Calculated properties

diamond cubic silicon (Fd3̄m), Sb(Si)–Cᵢ, charge +2, spin 1/2, about Cs symmetry, nucleus: Si with 4 Si at 2.34 to 2.36 Å, 3.25 Å from the atom with the most spin, mean of 2 alike
functional: DFT-HSE06
remark: the isotropic part lacks core polarization
²⁹Si principal hyperfine coupling constant (smallest in magnitude): -19.8 MHz
²⁹Si A-tensor principal component of second-largest magnitude: -20.5 MHz
largest-magnitude principal value of the ²⁹Si hyperfine tensor: -36.7 MHz